monoclinic La7Os4C9 (space group C2/m), r2SCAN structure, axes b < c < a | HSE06 + Boltzmann transport with a constant mean free path (remark: not checked against measurements) | orbital contribution to the transverse MR ratio (3-axis avg., B·λ = 100 T·nm) 0.93 % | orbital contribution to the transverse MR ratio (3-axis avg., B·λ = 1000 T·nm) 26 % | relative resistivity change from orbital motion in a longitudinal magnetic field, averaged over three axes at Bℓ = 100 T nm 0.59 % | relative resistivity change from orbital motion in a longitudinal magnetic field, averaged over three axes at Bℓ = 1000 T nm 26 %
tetragonal Hf3Sb (space group I-4), r2SCAN structure | HSE06 + Boltzmann transport with a constant mean free path (remark: not checked against measurements) | orbital contribution to the transverse MR ratio (3-axis avg., B·λ = 100 T·nm) 2.1 % | orbital contribution to the transverse MR ratio (3-axis avg., B·λ = 1000 T·nm) 50 % | relative resistivity change from orbital motion in a longitudinal magnetic field, averaged over three axes at Bℓ = 100 T nm 0.93 % | relative resistivity change from orbital motion in a longitudinal magnetic field, averaged over three axes at Bℓ = 1000 T nm 19 %
orthorhombic CaNiIn2 (space group Cmcm), r2SCAN structure, axes a < c < b | r2SCAN+SOC + Boltzmann transport with a constant mean free path (remark: not checked against measurements) | orbital contribution to the transverse MR ratio (3-axis avg., B·λ = 100 T·nm) 3.0 % | orbital contribution to the transverse MR ratio (3-axis avg., B·λ = 1000 T·nm) 71 % | relative resistivity change from orbital motion in a longitudinal magnetic field, averaged over three axes at Bℓ = 100 T nm 0.70 % | relative resistivity change from orbital motion in a longitudinal magnetic field, averaged over three axes at Bℓ = 1000 T nm 14 %
perovskite-type ScRh3B, r2SCAN structure | r2SCAN+SOC + Boltzmann transport with a constant mean free path (remark: not checked against measurements) | orbital contribution to the transverse MR ratio (3-axis avg., B·λ = 100 T·nm) 0.77 % | orbital contribution to the transverse MR ratio (3-axis avg., B·λ = 1000 T·nm) 25 % | relative resistivity change from orbital motion in a longitudinal magnetic field, averaged over three axes at Bℓ = 100 T nm 0.57 % | relative resistivity change from orbital motion in a longitudinal magnetic field, averaged over three axes at Bℓ = 1000 T nm 19 %
CsCl-type RuAl, r2SCAN structure | LAK + Boltzmann transport with a constant mean free path (remark: not checked against measurements) | orbital contribution to the transverse MR ratio (3-axis avg., B·λ = 100 T·nm) 0.51 % | orbital contribution to the transverse MR ratio (3-axis avg., B·λ = 1000 T·nm) 14 % | relative resistivity change from orbital motion in a longitudinal magnetic field, averaged over three axes at Bℓ = 100 T nm 0.13 % | relative resistivity change from orbital motion in a longitudinal magnetic field, averaged over three axes at Bℓ = 1000 T nm 2.4 %
CrB-type CaSi (space group Cmcm), r2SCAN structure, axes c < a < b | r2SCAN + Boltzmann transport with a constant mean free path (remark: not checked against measurements) | orbital contribution to the transverse MR ratio (3-axis avg., B·λ = 100 T·nm) 0.71 % | orbital contribution to the transverse MR ratio (3-axis avg., B·λ = 1000 T·nm) 37 % | relative resistivity change from orbital motion in a longitudinal magnetic field, averaged over three axes at Bℓ = 100 T nm 0.26 % | relative resistivity change from orbital motion in a longitudinal magnetic field, averaged over three axes at Bℓ = 1000 T nm 9.0 %
orthorhombic ScIrGe (space group Pnma), r2SCAN structure, axes b < a < c | LAK + Boltzmann transport with a constant mean free path (remark: not checked against measurements) | orbital contribution to the transverse MR ratio (3-axis avg., B·λ = 100 T·nm) 1.2 % | orbital contribution to the transverse MR ratio (3-axis avg., B·λ = 1000 T·nm) 49 % | relative resistivity change from orbital motion in a longitudinal magnetic field, averaged over three axes at Bℓ = 100 T nm 0.42 % | relative resistivity change from orbital motion in a longitudinal magnetic field, averaged over three axes at Bℓ = 1000 T nm 8.9 %
cubic Mg4Ir7As6 (space group Im-3m), r2SCAN structure | r2SCAN+SOC + Boltzmann transport with a constant mean free path (remark: not checked against measurements) | orbital contribution to the transverse MR ratio (3-axis avg., B·λ = 100 T·nm) 2.4 % | orbital contribution to the transverse MR ratio (3-axis avg., B·λ = 1000 T·nm) 38 % | relative resistivity change from orbital motion in a longitudinal magnetic field, averaged over three axes at Bℓ = 100 T nm 0.89 % | relative resistivity change from orbital motion in a longitudinal magnetic field, averaged over three axes at Bℓ = 1000 T nm 18 %
hexagonal KAu4In6 (space group P-6m2), r2SCAN structure | HSE06 + Boltzmann transport with a constant mean free path (remark: not checked against measurements) | orbital contribution to the transverse MR ratio (3-axis avg., B·λ = 100 T·nm) 4.1 % | orbital contribution to the transverse MR ratio (3-axis avg., B·λ = 1000 T·nm) 84 % | relative resistivity change from orbital motion in a longitudinal magnetic field, averaged over three axes at Bℓ = 100 T nm 1.5 % | relative resistivity change from orbital motion in a longitudinal magnetic field, averaged over three axes at Bℓ = 1000 T nm 23 %
orthorhombic AuGa (space group Pnma), r2SCAN structure, axes b < a < c | HSE06 + Boltzmann transport with a constant mean free path (remark: not checked against measurements) | orbital contribution to the transverse MR ratio (3-axis avg., B·λ = 100 T·nm) 1.9 % | orbital contribution to the transverse MR ratio (3-axis avg., B·λ = 1000 T·nm) 42 % | relative resistivity change from orbital motion in a longitudinal magnetic field, averaged over three axes at Bℓ = 100 T nm 0.79 % | relative resistivity change from orbital motion in a longitudinal magnetic field, averaged over three axes at Bℓ = 1000 T nm 15 %
Nb2Be17 (space group R-3m), r2SCAN structure | r2SCAN + Boltzmann transport with a constant mean free path (remark: not checked against measurements) | orbital contribution to the transverse MR ratio (3-axis avg., B·λ = 100 T·nm) 1.9 % | orbital contribution to the transverse MR ratio (3-axis avg., B·λ = 1000 T·nm) 46 % | relative resistivity change from orbital motion in a longitudinal magnetic field, averaged over three axes at Bℓ = 100 T nm 1.2 % | relative resistivity change from orbital motion in a longitudinal magnetic field, averaged over three axes at Bℓ = 1000 T nm 34 %
tetragonal LaIr2Ge2 (space group P4/nmm), r2SCAN structure | HSE06 + Boltzmann transport with a constant mean free path (remark: not checked against measurements) | orbital contribution to the transverse MR ratio (3-axis avg., B·λ = 100 T·nm) 1.1 % | orbital contribution to the transverse MR ratio (3-axis avg., B·λ = 1000 T·nm) 50 % | relative resistivity change from orbital motion in a longitudinal magnetic field, averaged over three axes at Bℓ = 100 T nm 0.33 % | relative resistivity change from orbital motion in a longitudinal magnetic field, averaged over three axes at Bℓ = 1000 T nm 6.6 %
α-Zr (space group P63/mmc), r2SCAN structure | r2SCAN + Boltzmann transport with a constant mean free path (remark: not checked against measurements) | orbital contribution to the transverse MR ratio (3-axis avg., B·λ = 100 T·nm) 0.68 % | orbital contribution to the transverse MR ratio (3-axis avg., B·λ = 1000 T·nm) 26 % | relative resistivity change from orbital motion in a longitudinal magnetic field, averaged over three axes at Bℓ = 100 T nm 0.26 % | relative resistivity change from orbital motion in a longitudinal magnetic field, averaged over three axes at Bℓ = 1000 T nm 6.2 %
orthorhombic CaPtGa (space group Pnma), r2SCAN structure, axes b < a < c | r2SCAN+SOC + Boltzmann transport with a constant mean free path (remark: not checked against measurements) | orbital contribution to the transverse MR ratio (3-axis avg., B·λ = 100 T·nm) 3.3 % | orbital contribution to the transverse MR ratio (3-axis avg., B·λ = 1000 T·nm) 74 % | relative resistivity change from orbital motion in a longitudinal magnetic field, averaged over three axes at Bℓ = 100 T nm 1.2 % | relative resistivity change from orbital motion in a longitudinal magnetic field, averaged over three axes at Bℓ = 1000 T nm 26 %
fluorite-type PtGa2, r2SCAN structure | PBEsol + Boltzmann transport with a constant mean free path (remark: not checked against measurements) | orbital contribution to the transverse MR ratio (3-axis avg., B·λ = 100 T·nm) 0.45 % | orbital contribution to the transverse MR ratio (3-axis avg., B·λ = 1000 T·nm) 16 % | relative resistivity change from orbital motion in a longitudinal magnetic field, averaged over three axes at Bℓ = 100 T nm 0.29 % | relative resistivity change from orbital motion in a longitudinal magnetic field, averaged over three axes at Bℓ = 1000 T nm 9.9 %
Y3GaC (space group Pm-3m), r2SCAN structure | r2SCAN+SOC + Boltzmann transport with a constant mean free path (remark: not checked against measurements; its Fermi surface is small, so slight doping could change this greatly) | orbital contribution to the transverse MR ratio (3-axis avg., B·λ = 100 T·nm) 7.8 % | orbital contribution to the transverse MR ratio (3-axis avg., B·λ = 1000 T·nm) 230 % | relative resistivity change from orbital motion in a longitudinal magnetic field, averaged over three axes at Bℓ = 100 T nm 1.6 % | relative resistivity change from orbital motion in a longitudinal magnetic field, averaged over three axes at Bℓ = 1000 T nm 11 %
triclinic Cu2Mo3Se4 (space group P-1), r2SCAN structure, axes a < b < c | r2SCAN+SOC + Boltzmann transport with a constant mean free path (remark: not checked against measurements) | orbital contribution to the transverse MR ratio (3-axis avg., B·λ = 100 T·nm) 1.8 % | orbital contribution to the transverse MR ratio (3-axis avg., B·λ = 1000 T·nm) 59 % | relative resistivity change from orbital motion in a longitudinal magnetic field, averaged over three axes at Bℓ = 100 T nm 0.97 % | relative resistivity change from orbital motion in a longitudinal magnetic field, averaged over three axes at Bℓ = 1000 T nm 27 %
VCoB3 (space group Cmcm), r2SCAN structure, axes c < a < b | PBEsol + Boltzmann transport with a constant mean free path (remark: not checked against measurements) | orbital contribution to the transverse MR ratio (3-axis avg., B·λ = 100 T·nm) 1.0 % | orbital contribution to the transverse MR ratio (3-axis avg., B·λ = 1000 T·nm) 31 % | relative resistivity change from orbital motion in a longitudinal magnetic field, averaged over three axes at Bℓ = 100 T nm 0.43 % | relative resistivity change from orbital motion in a longitudinal magnetic field, averaged over three axes at Bℓ = 1000 T nm 11 %
La2Ni2In (space group P4/mbm), r2SCAN structure | r2SCAN + Boltzmann transport with a constant mean free path (remark: not checked against measurements) | orbital contribution to the transverse MR ratio (3-axis avg., B·λ = 100 T·nm) 3.2 % | orbital contribution to the transverse MR ratio (3-axis avg., B·λ = 1000 T·nm) 65 % | relative resistivity change from orbital motion in a longitudinal magnetic field, averaged over three axes at Bℓ = 100 T nm 1.7 % | relative resistivity change from orbital motion in a longitudinal magnetic field, averaged over three axes at Bℓ = 1000 T nm 25 %
tetragonal Sc2BC2 (space group I4/mmm), r2SCAN structure | PBEsol + Boltzmann transport with a constant mean free path (remark: not checked against measurements) | orbital contribution to the transverse MR ratio (3-axis avg., B·λ = 100 T·nm) 0.82 % | orbital contribution to the transverse MR ratio (3-axis avg., B·λ = 1000 T·nm) 16 % | relative resistivity change from orbital motion in a longitudinal magnetic field, averaged over three axes at Bℓ = 100 T nm 0.35 % | relative resistivity change from orbital motion in a longitudinal magnetic field, averaged over three axes at Bℓ = 1000 T nm 8.7 %
hexagonal BaTl2 (space group P63/mmc), r2SCAN structure | LAK + Boltzmann transport with a constant mean free path (remark: not checked against measurements) | orbital contribution to the transverse MR ratio (3-axis avg., B·λ = 100 T·nm) 6.2 % | orbital contribution to the transverse MR ratio (3-axis avg., B·λ = 1000 T·nm) 130 % | relative resistivity change from orbital motion in a longitudinal magnetic field, averaged over three axes at Bℓ = 100 T nm 2.1 % | relative resistivity change from orbital motion in a longitudinal magnetic field, averaged over three axes at Bℓ = 1000 T nm 19 %
cubic LaB6 (space group Pm-3m), r2SCAN structure | LAK + Boltzmann transport with a constant mean free path (remark: not checked against measurements) | orbital contribution to the transverse MR ratio (3-axis avg., B·λ = 100 T·nm) 1.1 % | orbital contribution to the transverse MR ratio (3-axis avg., B·λ = 1000 T·nm) 16 % | relative resistivity change from orbital motion in a longitudinal magnetic field, averaged over three axes at Bℓ = 100 T nm 1.2 % | relative resistivity change from orbital motion in a longitudinal magnetic field, averaged over three axes at Bℓ = 1000 T nm 15 %
cubic LuPb3 (space group Pm-3m), r2SCAN structure | r2SCAN + Boltzmann transport with a constant mean free path (remark: not checked against measurements) | orbital contribution to the transverse MR ratio (3-axis avg., B·λ = 100 T·nm) 2.9 % | orbital contribution to the transverse MR ratio (3-axis avg., B·λ = 1000 T·nm) 54 % | relative resistivity change from orbital motion in a longitudinal magnetic field, averaged over three axes at Bℓ = 100 T nm 2.1 % | relative resistivity change from orbital motion in a longitudinal magnetic field, averaged over three axes at Bℓ = 1000 T nm 31 %
antiperovskite La3AlN (space group Pm-3m), r2SCAN structure | LAK + Boltzmann transport with a constant mean free path (remark: not checked against measurements; without dispersion, so weakly bound layers or chains may lie too far apart) | orbital contribution to the transverse MR ratio (3-axis avg., B·λ = 100 T·nm) 1.0 % | orbital contribution to the transverse MR ratio (3-axis avg., B·λ = 1000 T·nm) 18 % | relative resistivity change from orbital motion in a longitudinal magnetic field, averaged over three axes at Bℓ = 100 T nm 0.30 % | relative resistivity change from orbital motion in a longitudinal magnetic field, averaged over three axes at Bℓ = 1000 T nm 3.1 %
α2-Au3Zn, r2SCAN structure, axes c < b < a | PBEsol + Boltzmann transport with a constant mean free path (remark: not checked against measurements) | orbital contribution to the transverse MR ratio (3-axis avg., B·λ = 100 T·nm) 6.0 % | orbital contribution to the transverse MR ratio (3-axis avg., B·λ = 1000 T·nm) 110 % | relative resistivity change from orbital motion in a longitudinal magnetic field, averaged over three axes at Bℓ = 100 T nm 2.9 % | relative resistivity change from orbital motion in a longitudinal magnetic field, averaged over three axes at Bℓ = 1000 T nm 41 %
hexagonal Ni2Ge (space group P63/mmc), r2SCAN structure | r2SCAN+SOC + Boltzmann transport with a constant mean free path (remark: not checked against measurements; the lattice has imaginary phonons at 295 K in one or more functionals) | orbital contribution to the transverse MR ratio (3-axis avg., B·λ = 100 T·nm) 0.83 % | orbital contribution to the transverse MR ratio (3-axis avg., B·λ = 1000 T·nm) 25 % | relative resistivity change from orbital motion in a longitudinal magnetic field, averaged over three axes at Bℓ = 100 T nm 0.38 % | relative resistivity change from orbital motion in a longitudinal magnetic field, averaged over three axes at Bℓ = 1000 T nm 10 %
hexagonal YAuSn (space group P63mc), r2SCAN structure | HSE06 + Boltzmann transport with a constant mean free path (remark: not checked against measurements) | orbital contribution to the transverse MR ratio (3-axis avg., B·λ = 100 T·nm) 1.8 % | orbital contribution to the transverse MR ratio (3-axis avg., B·λ = 1000 T·nm) 110 % | relative resistivity change from orbital motion in a longitudinal magnetic field, averaged over three axes at Bℓ = 100 T nm 0.27 % | relative resistivity change from orbital motion in a longitudinal magnetic field, averaged over three axes at Bℓ = 1000 T nm 7.8 %
hexagonal Zr5Al3C (space group P63/mcm), r2SCAN structure | r2SCAN + Boltzmann transport with a constant mean free path (remark: not checked against measurements) | orbital contribution to the transverse MR ratio (3-axis avg., B·λ = 100 T·nm) 3.2 % | orbital contribution to the transverse MR ratio (3-axis avg., B·λ = 1000 T·nm) 67 % | relative resistivity change from orbital motion in a longitudinal magnetic field, averaged over three axes at Bℓ = 100 T nm 2.0 % | relative resistivity change from orbital motion in a longitudinal magnetic field, averaged over three axes at Bℓ = 1000 T nm 34 %
Li4RhH5 (space group I4/mmm), r2SCAN structure | r2SCAN+SOC + Boltzmann transport with a constant mean free path (remark: not checked against measurements) | orbital contribution to the transverse MR ratio (3-axis avg., B·λ = 100 T·nm) 0.41 % | orbital contribution to the transverse MR ratio (3-axis avg., B·λ = 1000 T·nm) 18 % | relative resistivity change from orbital motion in a longitudinal magnetic field, averaged over three axes at Bℓ = 100 T nm 0.15 % | relative resistivity change from orbital motion in a longitudinal magnetic field, averaged over three axes at Bℓ = 1000 T nm 4.8 %
orthorhombic ZrVP (space group Pnma), r2SCAN structure, axes b < a < c | LAK + Boltzmann transport with a constant mean free path (remark: not checked against measurements) | orbital contribution to the transverse MR ratio (3-axis avg., B·λ = 100 T·nm) 3.6 % | orbital contribution to the transverse MR ratio (3-axis avg., B·λ = 1000 T·nm) 100 % | relative resistivity change from orbital motion in a longitudinal magnetic field, averaged over three axes at Bℓ = 100 T nm 1.5 % | relative resistivity change from orbital motion in a longitudinal magnetic field, averaged over three axes at Bℓ = 1000 T nm 30 %
cubic AuIn2 (space group Fm-3m), r2SCAN structure | LAK + Boltzmann transport with a constant mean free path (remark: not checked against measurements) | orbital contribution to the transverse MR ratio (3-axis avg., B·λ = 100 T·nm) 1.2 % | orbital contribution to the transverse MR ratio (3-axis avg., B·λ = 1000 T·nm) 31 % | relative resistivity change from orbital motion in a longitudinal magnetic field, averaged over three axes at Bℓ = 100 T nm 0.84 % | relative resistivity change from orbital motion in a longitudinal magnetic field, averaged over three axes at Bℓ = 1000 T nm 19 %
monoclinic BaPd2Bi2 (space group P21/m), r2SCAN structure, axes b < a < c | r2SCAN + Boltzmann transport with a constant mean free path (remark: not checked against measurements; without dispersion, so weakly bound layers or chains may lie too far apart) | orbital contribution to the transverse MR ratio (3-axis avg., B·λ = 100 T·nm) 3.3 % | orbital contribution to the transverse MR ratio (3-axis avg., B·λ = 1000 T·nm) 64 % | relative resistivity change from orbital motion in a longitudinal magnetic field, averaged over three axes at Bℓ = 100 T nm 1.7 % | relative resistivity change from orbital motion in a longitudinal magnetic field, averaged over three axes at Bℓ = 1000 T nm 22 %